Formula; Space group; Functional; Theoretical band gap E_g [eV]
Zn2SnGeO6; R3; HSE06; 3.81